DFT results

Li(110)/CaF$_2$(111) interface
functional: r2SCAN+rVV10
remark: this method failed a lab check: a work of adhesion's change between two substrates
work of interfacial separation per unit area: 0.41 J/m2
work of adhesion (lesser of the work of separation and twice the metal surface energy): 0.41 J/m2
contact angle θ: 105 °

AuSn(0001) [P6$_3$/mmc]/NbIr(100) [P4/mmm] stack
functional: r2SCAN+rVV10
interface separation energy: 3.22 J/m2
minimum atom–atom distance between film and substrate: 2.77 Å
contact potential difference: 0.68 eV

Mo$_2$N(100) [I4$_1$/amd]/ZnS(110) [F$\bar{4}$3m] stack
functional: r2SCAN+rVV10
remark: this method failed a lab check: work of separation
interface separation energy: 1.35 J/m2

Cmcm Zr3AlN(010) on Fm-3m Ni(100)
functional: r2SCAN+rVV10
interface separation energy: 4.61 J/m2
minimum atom–atom distance between film and substrate: 2.24 Å
contact potential difference: -1.05 eV

Mg$_3$P$_2$(110) [Ia$\bar{3}$]/CuAlSe$_2$(101) [I$\bar{4}$2d] stack
functional: r2SCAN+rVV10
interface separation energy: 1.13 J/m2
minimum atom–atom distance between film and substrate: 2.24 Å
dipole-induced potential shift at the interface: -0.51 eV

crystalline Ag/HfO$_2$, with 4.5 interfacial O atoms per nm²
functional: DFT (r2SCAN)
remark: a learned potential made the glass
Φ$_m$,vac (separated metal slab): 5.678 eV
unrelaxed W$_{sep}$: 2.922 J/m2

CuZn(110) on TiSi2(010) (C49 structure)
functional: r2SCAN+rVV10
work of interfacial separation per unit area: 2.79 J/m2
work of adhesion (lesser of the work of separation and twice the metal surface energy): 2.79 J/m2
contact angle θ: 43 °
equilibrium interface separation d$_{eq}$: 1.66 Å

Ag$_2$BaSnS$_4$(100) [I222]/KPrS$_2$(0001) [R$\bar{3}$m] stack
functional: r2SCAN+rVV10
interface separation energy: 0.23 J/m2
minimum atom–atom distance between film and substrate: 3.23 Å
dipole-induced potential shift at the interface: 1.60 eV

InGaP$_2$(112) [P$\bar{4}$m2] [zincblende (110)] grown on InI(111) [Cmcm]
functional: r2SCAN+rVV10 with HSE06 band edges
valence band offset (InGaP$_2$ relative to InI): -0.34 eV
conduction band offset (InGaP$_2$ relative to InI): 0.03 eV

amorphous Mg0.5P0.5O1.07N0.46 on GaN
functional: dielectric-dependent PBE0
remark: a learned potential made the glass
calculated insulator band gap: 6.729 eV

F-43m ScPdSb(110) on F-43m InAs(110)
functional: r2SCAN+rVV10
interface separation energy: 1.75 J/m2
minimum atom–atom distance between film and substrate: 2.58 Å
dipole-induced potential shift at the interface: 0.01 eV

Cr(110) on NaTaO3(120) (orthorhombic perovskite structure)
functional: r2SCAN+rVV10 with HSE06 band edges
electron barrier height: 0.03 eV

Hf$_3$Al$_3$C$_5$(0001) [P6$_3$/mmc]/BaTiO$_3$(11$\bar{2}$0) [R3m] stack
functional: r2SCAN+rVV10
remark: this method failed a lab check: work of separation
interface separation energy: 2.09 J/m2

film of tetragonal Cu₂ZnGeS₄ (001) on tetragonal HfO₂ (001)
functional: r2SCAN+rVV10 with HSE06 band edges
valence band offset (Cu$_2$ZnGeS$_4$ relative to HfO$_2$): 3.65 eV
conduction band offset (Cu$_2$ZnGeS$_4$ relative to HfO$_2$): -1.00 eV

RuO$_2$(100) [P4$_2$/mnm] on top of ZnGeP$_2$(110) [I$\bar{4}$2d]
functional: r2SCAN+rVV10 with HSE06 band edges
remark: this method failed a lab check: a barrier's change between two metals on one substrate
electron barrier height: 0.95 eV
hole barrier height: 0.91 eV

Fddd TiGe2(010) on Fm-3m KCl(110)
functional: r2SCAN+rVV10 with HSE06 band edges
remark: this method failed a lab check: a barrier's change between two metals on one substrate
electron barrier height: 2.02 eV
hole barrier height: 4.57 eV